Task: estimate the r2SCAN ΔSCF on r2SCAN+rVV10 geometries result for an O atom (in ClMoO2; bonded to Mo, and to Ga of the surface) of reacted MoO2Cl2 (split into ClMoO2 (on Ga and O) and Cl (on Zn)) on pristine am-InGaZnO4 surface (adsorbed at an areal density of 0.86/nm²) (remark: not checked against measurements; one small patch, and a learned potential made the glass; other products may be lower).
Answer: O 1s XPS chemical shift referenced to the O atom bonded to Mo in the free MoO2Cl2 molecule -0.34 eV, initial-state contribution to the oxygen 1s chemical shift from oxygen bonded to molybdenum in MoO2Cl2 vapour 0.83 eV and final-state contribution to the O 1s core-level shift relative to O bonded to Mo in gas-phase MoO2Cl2 -1.17 eV